Calculated properties

Calculations on a neutral Bi vacancy (next to 2 Se and 4 Te) in Bi2Sb2Te5Se (P1) (30-atom cell) with DFT (PBEsol) yield a computed maximum bandgap in the neighbourhood of the Fermi energy of 0.532 eV and a computed gap between the highest occupied and lowest unoccupied levels of 0.000 eV.